Simulation summary

[DFT-LDA] MgZnO2 in R-3m: calculated VBM–CBM gap = 2.60 eV; vs measured: Mg0.5Zn0.5O (alloy): band gap = 4.5 eV (film)
[hybrid DFT (HSE06)] ZnAl4As4S in R3m, (0001) biaxial strain, ε = -3.6%: calculated VBM–CBM gap = 1.70 eV
[PBEsol+SOC] CsFeSb in P4/nmm: calculated VBM–CBM gap = 0.00 eV
[DFT (r2SCAN)] BaSc2Te4O12 in P-1: calculated VBM–CBM gap = 3.87 eV